First-principles data

Formula, Space group, System, Functional, Result
Li2HfN2, P-3m1, -, r2SCAN, density 7.41 g/cm³; energy above competing phases -111 meV/atom; cohesive energy 5.18 eV/atom
Rh7Ir2, P-31m, (2-1-11) face, r²SCAN+rVV10, surface energy 2.75 J/m2
Ti2Nb3Mo4, P-3m1, (0001) face, r²SCAN+rVV10, work function 3.87 eV
BaMn2Ru4O11, C2/c, -, r2SCAN, largest atomic moment 3.52 μB; magnetisation 0.11 T; lead of parallel spins over the best other order -108 meV per magnetic atom
Mn6O11(OH), Cc, -, r2SCAN, magnetic moment 0.00 μB/atom
Zr6C5, C2/m, -, r2SCAN, phonon-limited resistivity at 300 K along the best direction in r2SCAN 17.59 μΩ cm; product of density and phonon-limited resistivity at 300 K 130.9 μΩ cm g/cm³
Sc3Co2Ga9, Immm, -, r2SCAN, shear modulus 70 GPa; Young's modulus 172 GPa
C15 ScNi2, -, -, r2SCAN, phonon-limited resistivity at 300 K along the best direction in r2SCAN 26.71 μΩ cm